DFT results

Within r²SCAN, S substituting for Sb in U2SbN2 (P-3m1) (1 in 6) is found to have an average DOS within approximately ±0.4 eV of the Fermi level of 0.790 states/eV per atom, a spin polarization near the Fermi level of 86.45 %, a total spin moment per cell of 19.64 Bohr magnetons and a largest local magnetic moment (spin contribution) of 1.450 Bohr magnetons.
Neutral Ga on the N site (GaN) in Sc$_3$GaN (Pm-3m) (periodic cell with 35 atoms) was studied in HISS, where its average DOS within approximately ±0.4 eV of the Fermi level equals 0.310 states/eV per atom.
A neutral vacant Sc site (VSc) in ScPd$_2$Ag (P4/mmm) (periodic cell with 32 atoms) was studied in HSE06, where its average DOS within approximately ±0.4 eV of the Fermi level equals 0.134 states/eV per atom.
Sb substituting for Ta in TaS2 (R-3m) (1 in 8) was studied in BEEF-vdW, where its average DOS within approximately ±0.4 eV of the Fermi level equals 0.430 states/eV per atom.
Within HISS, Ru$_2$NiAg (Cmmm) is found to have an average DOS within approximately ±0.4 eV of the Fermi level of 0.708 states/eV per atom.
Within PBEsol, a neutral vacant In site (VIn) in Pd$_5$CuIn$_2$ (Pbam) (periodic cell with 32 atoms) is found to have an average DOS within approximately ±0.4 eV of the Fermi level of 0.589 states/eV per atom.
A neutral native Te interstitial ($\mathrm{Te_{i}}$) in Pd$_2$Te$_3$ (P-3m1) (periodic cell with 30 atoms) was studied in HSE06, where its average DOS within approximately ±0.4 eV of the Fermi level equals 0.442 states/eV per atom.
Pt$_4$Ag$_2$Se$_7$S (C2) (long dopant–dopant distance) was studied in rev-vdW-DF2, where its average DOS within approximately ±0.4 eV of the Fermi level equals 0.455 states/eV per atom.
Within r²SCAN, Ca$_3$LaAl$_8$ (R3m) is found to have an average DOS within approximately ±0.4 eV of the Fermi level of 0.480 states/eV per atom.
A Pb atom occupying an In lattice site (PbIn) (next to 4 Ca, 2 Ga and 6 In) in Ca$_2$In$_5$Ga (I4/mmm) (1/20 substitution) was studied in PBEsol, where its average DOS within approximately ±0.4 eV of the Fermi level equals 0.486 states/eV per atom.
Within r2SCAN+SOC, a P atom occupying a C lattice site (PC) (next to 3 Hf, 2 Nb and 1 Ta) in Hf$_3$Ta$_2$NbC$_6$ (P-1) (1/12 substitution) is found to have an average DOS within approximately ±0.4 eV of the Fermi level of 0.287 states/eV per atom.
Neutral Hf on the Rh site (HfRh) in Hf$_2$ZrRh (P4/mmm) (periodic cell with 32 atoms) was studied in r2SCAN+SOC, where its average DOS within approximately ±0.4 eV of the Fermi level equals 1.012 states/eV per atom.
Within HSE06, a neutral vacant Ba site (VBa) in BaAu$_2$GeSn (P4/nmm) (periodic cell with 30 atoms) is found to have an average DOS within approximately ±0.4 eV of the Fermi level of 0.400 states/eV per atom.
ScMnCo$_2$C (P4/mmm) was studied in vdW-DF, where its average DOS within approximately ±0.4 eV of the Fermi level equals 0.765 states/eV per atom, its spin polarization near the Fermi level equals -45.02 % and its largest local magnetic moment (spin contribution) equals 1.220 Bohr magnetons.
Fe4Pt4Ni5 (P-1) was studied in HSE06, where its average DOS within approximately ±0.4 eV of the Fermi level equals 0.289 states/eV per atom, its spin polarization near the Fermi level equals -25.35 % and its largest local magnetic moment (spin contribution) equals 3.547 Bohr magnetons.
Au8ZnAl2 (P-1) was studied in r2SCAN+SOC, where its average DOS within approximately ±0.4 eV of the Fermi level equals 0.233 states/eV per atom.
Within HSEsol, a neutral vacant W site (VW) in WPd$_6$Zn (P4/mmm) (periodic cell with 32 atoms) is found to have an average DOS within approximately ±0.4 eV of the Fermi level of 0.514 states/eV per atom.
ZrTi4Se10 (P-3m1) was studied in r²SCAN, where its average DOS within approximately ±0.4 eV of the Fermi level equals 0.289 states/eV per atom.
A sulfur atom occupying a phosphorus lattice site in tetragonal CeP2Ru2 (I4/mmm) (site fraction 1/10) was studied in PBEsol, where its average DOS within approximately ±0.4 eV of the Fermi level equals 1.489 states/eV per atom.
the hafnium tin telluride HfSnTe4 (P3m1, #156) was studied in r2SCAN+rVV10, where its average DOS within approximately ±0.4 eV of the Fermi level equals 0.274 states/eV per atom.
Within HLE17, a neutral Zr vacancy in Zr4As3 (I-43d) (28-atom cell) is found to have an average DOS within approximately ±0.4 eV of the Fermi level of 0.655 states/eV per atom.
A Mo atom occupying a Ti lattice site (MoTi) (site 2 of 3) in Ti$_3$WAl$_2$C$_2$ (P3m1) (1/12 substitution) was studied in r²SCAN, where its average DOS within approximately ±0.4 eV of the Fermi level equals 0.413 states/eV per atom.
A neutral In vacancy (site 1 of 3) in In5P4As (C2/m) (30-atom cell) was studied in r²SCAN, where its average DOS within approximately ±0.4 eV of the Fermi level equals 0.509 states/eV per atom.
WMo3P6As2 (Cm) was studied in SOGGA, where its average DOS within approximately ±0.4 eV of the Fermi level equals 0.203 states/eV per atom.
Within r²SCAN, a neutral native Al interstitial ($\mathrm{Al_{i}}$) in Zr$_3$AlS (Cmcm) (periodic cell with 30 atoms) is found to have an average DOS within approximately ±0.4 eV of the Fermi level of 0.570 states/eV per atom.
A neutral O interstitial ($\mathrm{O_{i}}$) in La$_2$Ir$_4$CuSi$_3$ (P-4m2) (periodic cell with 30 atoms) was studied in r²SCAN, where its average DOS within approximately ±0.4 eV of the Fermi level equals 0.431 states/eV per atom.
Within AM05, a Hf atom occupying an Y lattice site (HfY) in Y$_2$ScTe$_2$ (P4/mbm) (1/12 substitution) is found to have an average DOS within approximately ±0.4 eV of the Fermi level of 0.960 states/eV per atom.
Within r²SCAN, a neutral vacant N site (VN) (site 5 of 5) in Nb$_6$WC$_2$N$_5$ (P1) (periodic cell with 28 atoms) is found to have an average DOS within approximately ±0.4 eV of the Fermi level of 0.266 states/eV per atom.
Within rev-vdW-DF2, an As atom occupying a S lattice site (AsS) (next to 3 Mo) in MoTaS$_4$ (P-6m2) (1/16 substitution) is found to have an average DOS within approximately ±0.4 eV of the Fermi level of 0.518 states/eV per atom.
PtAgCu8Al2 (P1) was studied in PBEsol, where its average DOS within approximately ±0.4 eV of the Fermi level equals 0.278 states/eV per atom.
Within PBEsol, V$_2$ZnHg$_3$Ga$_2$ (Fmmm) is found to have an average DOS within approximately ±0.4 eV of the Fermi level of 0.725 states/eV per atom, a shear modulus (VRH average) of 50.72 GPa, a Young's modulus E in the Hill approximation of 133.7 GPa, a highest Gamma-point phonon wavenumber of the calculated cell of 226.6 cm^-1, a VZn$_2$Ga–VHg$_2$Ga mixing energy (P4/mmm endmembers as reference) of 29.08 meV per atom and an isotropic Poisson ratio (VRH) of 0.318.
Within SG4, neutral Si on the Mo site (SiMo) in MoSi (P4/nmm) (periodic cell with 32 atoms) is found to have an average DOS within approximately ±0.4 eV of the Fermi level of 0.369 states/eV per atom.